DFT results

the gas-phase dissociative ionization e⁻ + GeH2(CO) → GeH2⁺ (as loosely held pieces) + CO + 2 e⁻ by r2SCAN-D4//ωB97X-D3(BJ) (remark: not checked against measurements) → thermochemical threshold energy at 0 K 9.95 eV
scandium trialuminide (Pm-3m), one F atom captured by the Al monovacancy, F next to 1 Al and 2 Sc by r2SCAN+rVV10 on rescaled r2SCAN geometries (remark: not checked against measurements) → binding energy of interstitial F to the vacancy (positive if they attract, without zero-point energy) 1.22 eV, binding energy of interstitial F to the vacancy (positive if they attract, with zero-point energy from r2SCAN) 1.23 eV
am-InGaZnO4, O atom (bonded to 3 In and 1 Ga; 3.47 Å from the defect) at an O vacancy holding two H (charge 0; as two H on metals; the missing O was bonded to 1 In, 1 Ga and 1 Zn; nearest metals Ga at 1.9 Å, Zn at 2.3 Å, In at 2.5 Å, Ga at 2.8 Å and Ga at 3.1 Å) by LAK on r2SCAN geometries (remark: such values missed their lab check; a learned potential made the glass; includes a lasting rearrangement of the glass; the sign means little, as η is near 1) → quadrupole coupling C_Q of ¹⁷O -2.16 MHz
methyl-terminated amorphous SiO2 with residual OH (2.8 Si-CH3 and 1.4 OH per nm²), a model of SiOCH, reaction Ru(acac)2(CO)2 → Ru(acac)2(CO)* + CO (Ru(acac)2(CO)2 = bis(acetylacetonato)dicarbonylruthenium), 1.45 nm² cell, gas at 10 Pa by transition-state theory on optB88-vdW//r2SCAN+rVV10 (remark: r2SCAN+rVV10 missed its lab check on sticking probabilities; one patch of a glass that a learned potential made; the slab may have a lower form; with estimated vibrations) → log10 of the rate constant of the reaction from the adsorbed state in s⁻¹ (250 °C) -3.9
hafnium nitride (Fm-3m), O_i, under 1 bar each of H2O and H2, if no compound forms by PBEsol on rescaled r2SCAN geometries (remark: not checked against measurements) → log10 of the solubility in O atoms per host atom (100 °C) -31.7, log10 of the solubility in O atoms per host atom (400 °C) -18.7, log10 of the solubility in O atoms per host atom (800 °C) -12.6
Si(111) with a monolayer of F (one on each outermost Si atom), etch step (*Si)3SiF + H2O(g) → (*Si)3Si(OH) + HF(g) (H2O replacing F), 1.15 nm² cell by r2SCAN+rVV10 (remark: this method missed its lab check on barriers) → activation barrier (from the adsorbed state) 0.92 eV, transition-state energy (relative to the separated reactants) 0.63 eV, reverse barrier (from the adsorbed products) 0.66 eV, overall barrier (largest rise from any state to a later one, desorption included) 0.92 eV
alpha-alumina, Ti_i by HSE06 (remark: a lower state may be missing; the guest may have taken a host atom's site; less sure for a partly filled d or f shell; the host's gap may be too narrow; this method missed its lab check) → transition level above valence band (+4/+3) 2.79 eV, transition level below conduction band (+4/+3) 5.32 eV, transition level above valence band (+3/+2) 4.99 eV, transition level below conduction band (+3/+2) 3.12 eV
free-standing brookite TiO2(001) slab with 6 cation layers, indexed on a 9.2 × 5.4 × 5.1 Å cell, with 2 HF taken up on each face per 50 Å² cell by one-shot HSE06 on r2SCAN+rVV10 orbitals and geometries (remark: not checked against measurements; sensitive to the arrangement of H; one-shot gaps come out too wide in this compound; the k-mesh can miss a band edge) → electron affinity (mean of both faces) 4.41 eV, calculated band gap (counting any surface states) 4.3 eV
monoclinic arsenic triselenide (P2_1/c), Ti_i by r2SCAN+rVV10 → Bader charge of the Ti atom (defect charge +4) 1.71 e, Bader charge of the Ti atom (defect charge +3) 1.60 e, Bader charge of the Ti atom (defect charge +2) 1.45 e, Bader charge of the Ti atom (defect charge 0) 1.58 e, Bader charge of the Ti atom (defect charge -2) 1.56 e
rhodium silicide (P2_13), unsupported nanowire of diameter 1.06 nm with its axis along [100], made, 32 atoms per repeat, as Rh16Si16, 300 K, current along the wire by r2SCAN (remark: not checked against measurements) → ballistic conductance (Fermi level shifted by -0.2 eV) 2.60 G₀, ballistic conductance (Fermi level shifted by -0.1 eV) 2.51 G₀, ballistic conductance (Fermi level shifted by +0.1 eV) 2.33 G₀, ballistic conductance (Fermi level shifted by +0.2 eV) 2.13 G₀
dangling bond on a silicon atom with two Si and one O nearest neighbors, in the vicinity of the Al2O3/Si(001) interface, 0.6 Å into the Si from interface 1, the upper (001) face of Si against Al2O3, total charge 0, reaction: Si• + H2O → Si-OH + H by r2SCAN+rVV10 (remark: one path at one site in one model; the released atom ends up bonded, not free; an end point may not be fully relaxed; more than one step, with one saddle converged; the path dips below its start; not checked against measurements) → forward barrier 0.26 eV
unsupported (110) nanosheet comprising 6 cationic layers of orthorhombic Pca21-Hf0.5Zr0.5O2, polar axis c, Hf and Zr in alternate planes, bare by r2SCAN+rVV10 (remark: not checked against measurements) → surface stress along the cell's 5.06 Å edge (positive if tensile) -2.68 N/m, surface stress perpendicular to the cell's 5.06 Å edge (positive if tensile) 0.70 N/m, magnitude of the shear surface stress along the cell's 5.06 Å edge 0.01 N/m
the reaction Ti(NH2)F3* → Ti(NH)F3* + H* on N/Ti-terminated TiN(100) by RPBE//rev-vdW-DF2 (remark: this method puts whole depositions too far uphill) → reaction energy (each species adsorbed separately) 0.90 eV
am-In2O3, In atom (bonded to 6 O at 2.05 to 2.47 Å), defect-free, quenched sample 1 by r2SCAN (remark: such values missed their lab check, which had only other elements; a learned potential made the glass) → quadrupole coupling C_Q of ¹¹⁵In 208 MHz, field-gradient asymmetry η 0.39
substitutional W at a top-layer Al site of the Al/Ni-terminated NiAl(110) surface by rev-vdW-DF2 (remark: this method missed its lab check on pure metals) → substitution energy (W taken from solid W, Al returned to solid Al) 2.72 eV, segregation energy (from the like site 4.2 Å deep, negative if this site is favored) 0.34 eV
polar o-ZrO2 with 6.25% of the cations replaced by Si, clamped to the polar phase's (111) plane at +1% biaxial strain, in its own lowest orientation, one quasi-random Zr30Si2O64 cell by r2SCAN+rVV10 (remark: not checked against measurements; the best-oriented polar phase is strongly distorted) → shortest edge of the pseudocubic cell 5.067 Å, middle edge of the pseudocubic cell 5.080 Å, longest edge of the pseudocubic cell 5.297 Å
gas-phase reaction HCl + Si(OSiH3)3 → H + SiCl(OSiH3)3, second reactant: a molecular model of an E′ centre, which is a threefold Si with an unpaired electron; surface modeled: silica by r2SCAN-D4//ωB97X-D3(BJ) (remark: not checked against measurements) → activation enthalpy at 298 K (from separated reactants, doublet path) 16.0 kJ/mol
Cu_i in amorphous Ta75Si25, relaxed from the largest voids, mean over sites by RPBE on r2SCAN geometries (remark: not checked against measurements; a learned potential made the glass) → solution energy (against bulk Cu) 0.80 eV
ethylcyclopentadienyl on the Mo(110) surface, 1.12 nm² cell by r2SCAN+rVV10//rev-vdW-DF2 (remark: not checked against measurements) → mean formation energy per adsorbate (0.9 per nm², against CH4(g) and H2(g)) 5.19 eV, mean formation energy per adsorbate (1.8 per nm², against CH4(g) and H2(g)) 5.26 eV, mean formation energy per adsorbate (2.7 per nm², against CH4(g) and H2(g)) 5.36 eV, mean formation energy per adsorbate (3.6 per nm², against CH4(g) and H2(g)) 5.69 eV
(01-12) InF3 surface, reaction In* + F* + Hacac(g) → In(acac)* + HF(g) at a top In atom (originally bonded to 6 F), 1.17 nm² cell by rev-vdW-DF2//r2SCAN+rVV10 (remark: not checked against measurements) → reaction energy of the ligand's uptake -0.32 eV
parallel bilayer of HfS2 sliding from AbC AbC to AbC BcA stacking, sites lettered from the bottom, anions in capitals by rev-vdW-DF2 (remark: not checked against measurements) → lattice constant (fixed at the lone layer's) 3.617 Å
GaN (wurtzite), Ca content 12.5% and Hf content 12.5% of cation sites, stress-free, one quasi-random Ga36Ca6Hf6N48 cell by r2SCAN+rVV10 → mean Born effective charge of Ga (perpendicular to c) 2.70 e, mean Born effective charge of Ga (along c) 2.80 e, mean Born effective charge of Hf (perpendicular to c) 3.46 e, mean Born effective charge of Hf (along c) 3.93 e, mean Born effective charge of Ca (perpendicular to c) 2.16 e, mean Born effective charge of Ca (along c) 2.26 e
an adlayer of CHC on Ni/Si-terminated NiSi(111), 1.16 nm² cell by rev-vdW-DF2 (remark: not checked against measurements; the surface itself rearranges) → mean formation energy per adsorbate (10.4 per nm², against CH4(g) and H2(g)) 3.80 eV
reaction Rh(acac)(cod)* → Rh(cyclo[CCH2CH2CHCHCH2CH2CH])(acac)* + H* on Rh(211), acac: acetylacetonate, cod: 1,5-cyclooctadiene by r2SCAN+rVV10//rev-vdW-DF2 (remark: the same calculation in rev-vdW-DF2 missed its lab check; the slab's lower magnetic state isn't used) → activation barrier from the adsorbed reactant 0.18 eV, energy of the transition state relative to the gas-phase reactant -3.44 eV
Ti(CH3)2 adsorbed on Si-terminated TiSi(210) (axes b < c < a) by rev-vdW-DF2 → shortest bond from adsorbate Ti to surface Si 2.38 Å, shortest bond from adsorbate Ti to surface Ti 2.81 Å, shortest bond from adsorbate C to surface Ti 2.40 Å, longest Ti-C bond length within the adsorbate 2.16 Å, longest C-H bond length within the adsorbate 1.12 Å
reaction Zn(iPr-amd)* → Zn* + iPr-amd* on Cu(111), iPr-amd: N,N'-diisopropylacetamidinate by RPBE//rev-vdW-DF2 (remark: the saddle has no imaginary mode on a rigid slab) → activation barrier from the adsorbed reactant 1.33 eV
a-InZnO (In:Zn = 1:3), O atom (bonded to 1 In and 3 Zn; 3.78 Å from the defect) at an O vacancy (charge 0; the missing O was bonded to 3 In and 1 Zn; nearest metals In at 2.0 Å, In at 2.0 Å, In at 2.7 Å, Zn at 2.7 Å and Zn at 2.9 Å) by HSE06 on r2SCAN geometries (remark: such values missed their lab check; a learned potential made the glass; it may ionize in a larger cell) → quadrupole coupling C_Q of ¹⁷O 2.97 MHz
the reaction Ni(Me-amd)* + H* → Ni* + HMe-amd* on Si-terminated NiSi2(111), HMe-amd: N,N'-dimethylacetamidine, Me-amd: N,N'-dimethylacetamidinate by r2SCAN+rVV10//rev-vdW-DF2 (remark: this method puts whole depositions too far uphill) → reaction energy (each species adsorbed separately) 0.84 eV
the gas-phase dissociative ionization e⁻ + SiEtF → SiEt⁺ + F + 2 e⁻ by B2GP-PLYP-D3(BJ)//ωB97X-D3(BJ) (remark: not checked against measurements) → thermochemical threshold energy at 0 K 13.02 eV
HN(CH3)2 on Si-terminated HfSi(210) (b < c < a setting) by RPBE//rev-vdW-DF2 (remark: the same calculation in rev-vdW-DF2 missed its lab check) → adsorption energy (negative if bound) -0.79 eV, formation energy (against CH4(g), NH3(g) and H2(g)) 1.41 eV
the gas-phase ligand exchange MoH2Cp2 + AlCl3 → MoH2CpCl + AlCpCl2 by transition-state theory with Eckart tunneling on r2SCAN-D4//ωB97X-D3(BJ) (remark: not checked against measurements; the pair may be trapped as a complex) → log10 of the rate constant in cm³ molecule⁻¹ s⁻¹ (100 °C, high-pressure limit) -30.5, log10 of the rate constant in cm³ molecule⁻¹ s⁻¹ (200 °C, high-pressure limit) -25.7, log10 of the rate constant in cm³ molecule⁻¹ s⁻¹ (300 °C, high-pressure limit) -23.3, log10 of the rate constant in cm³ molecule⁻¹ s⁻¹ (400 °C, high-pressure limit) -21.9
m-HfO2(001) on a-SiO2, O atom (bonded to 1 Si at 1.71 Å and 2 Hf at 2.08 to 2.12 Å; 2.0 Å from the defect's centre; 0.1 Å into the monoclinic HfO2 from the interface) at an O vacancy (charge -1; spin moment 1 μB; 0.2 Å into the monoclinic HfO2 from the interface) in a stack by HSE06 ΔSCF (remark: atoms' shifts narrowly missed their lab check; one small model of the interface; the mean of any spin-split line) → core-level O 1s binding-energy shift (relative to the mean line inside the monoclinic HfO2 without the defect) -0.17 eV